Calculated properties

Crystal	Symmetry	Method	Colour CIELAB (L*)	Colour CIELAB (a*)	Colour CIELAB (b*)	Colour CIELAB (C*)
SrBaB12	Fm-3m	r²SCAN	63	-1	1	1